Simulation summary

Rh(Me-amd)(CO)2-based thermal ALD of rhodium on rhodium (111) with Al(CH3)3 as the second reactant, doses: 10 Pa for 2 s then 100 Pa for 10 s, with 5 s purges, Me-amd: N,N'-dimethylacetamidinate
functional: a mean-field microkinetic model on rev-vdW-DF2 (worse than guessing on published processes)
remark: this model missed its lab check; the model has no sink for the precursor's carbon, so any that stays limits growth; unlimited, CVD-like growth from an endless supply of gas, off the film's composition, with solid AlN favoured; the co-reactant alone keeps depositing its own metal
net Rh GPC at 400 °C: 28 atoms/nm²

amorphous AlOF, ligand transfer F* + Si(CH3)4 → CH3* + SiF(CH3)3, which hands CH3 to a top Al atom (originally bonded to 4 F and 2 O), cell area 1.39 nm²
functional: rev-vdW-DF2//r2SCAN+rVV10
remark: not checked against measurements; one site of one small amorphous model; the starting site has a lower form
energy of adsorption before the reaction step (negative if bound): -0.48 eV
reaction energy with products still adsorbed, relative to the separated reactants: 0.56 eV

I detachment step Al(N(CH3)2)2I(ad) → Al(N(CH3)2)2(ad) + I(ad) on the Al-terminated theta-CuAl2(001) slab
functional: harmonic transition-state theory on r2SCAN+rVV10//rev-vdW-DF2
remark: the same calculation in rev-vdW-DF2 missed its lab check on barriers
log10 k_fwd (s⁻¹) at 200 °C: 3.8
log10 k_fwd (s⁻¹) at 300 °C: 5.3
log10 k_fwd (s⁻¹) at 400 °C: 6.4
log10(k_rev/s⁻¹) at 300 °C, per site at unit coverages: 8.2
reactive sticking coefficient at 300 °C (log10): 0.0

monoclinic HfO2(010) sandwiched between TiN(001) electrodes with an excess of 3.7 O atoms/nm², Ti atom (bonded to 1 H at 1.92 Å and 5 N at 1.99 to 2.16 Å; bonded to the added H; 2.1 Å into the electrode from the electrode's outer plane) at interstitial H (2.7 Å into the electrode from the electrode's outer plane) in a stack
functional: r²SCAN
remark: one small model of the interface
ground-state QTAIM charge of Ti: 1.81 e

complex formation equilibrium [In(H2O)6]³⁺ + C3H5NO2S²⁻ ⇄ [In(C3H5NO2S)(H2O)4]⁺ + 2 H2O in aqueous medium, ligand, in any protonation state: L-cysteinate
functional: ωB97M-V/SMD//B3LYP-D4 with no outer waters
remark: this method missed its lab check; the method's mean absolute error on like measurements is 8.1 log units
log K for binding at 25 °C: 37.9
standard-state reaction Gibbs free energy (25 °C): -216.1 kJ mol⁻¹

a-InGaZnO (In:Ga:Zn = 3:1:1), Ga atom (bonded to 4 O; 3.45 Å from the defect) at interstitial H (charge -1; as H on metal; nearest metals Zn at 1.7 Å, In at 1.9 Å, Zn at 2.5 Å, Ga at 3.0 Å and In at 3.1 Å)
functional: r²SCAN
remark: such values missed their lab check; a learned potential made the glass; usually not the lowest form at this charge
⁷¹Ga NMR quadrupolar coupling parameter C_Q: 15.9 MHz
EFG asymmetry parameter η: 0.30

Σ51 (551)[1-10] symmetric tilt grain boundary in fluorite NiSi2
functional: PBEsol + Landauer transport
remark: the same calculation in r2SCAN missed its lab check on pure metals' clean boundaries
resistance–area product (RA): 1.60 fΩ m²
⟨R⟩, average electron reflection probability: 48.3 %
area-normalized Landauer conductance: 0.3024 ×10¹⁵ S/m²

amorphous HfO2 and amorphous SiO2 between TiN(001) electrodes with 1.7 more O per nm², Si atom (bonded to 4 O at 1.59 to 1.65 Å; 4.1 Å into the amorphous SiO2 from the electrode's outer plane) in a stack
functional: LAK ΔSCF on r2SCAN geometries
remark: atoms' shifts narrowly missed their lab check; one small model of the interface; the oxide's binding energies are probably too high
Si 2p CEBE (zero at EF, scale calibrated to one measured line): 104.23 eV